First-principles data

KAu4In2 (space group I4/mmm); r²SCAN; magnetic moment: 0.0 μB per atom